Computed values

m-hafnium(IV) oxide, carbon incorporated on the oxygen sublattice paired with niobium incorporated on the hafnium sublattice (C(O)–Nb(Hf)), charge 0, spin 1/2, on the O site with 4 Hf at a mean 2.20 Å, about C1 symmetry, nucleus: Hf with 6 O at 2.03 to 2.28 Å and 1 C at 2.26 Å, 2.26 Å from the atom with the most spin by HSE06 (remark: hardly checked against measurements for such a metal; this charge is never the stable one; the isotropic part lacks core polarization) -> isotropic component of the ¹⁷⁷Hf hyperfine tensor 29.5 MHz, ¹⁷⁷Hf anisotropic hyperfine parameter b (A∥ = a + 2b) 4.45 MHz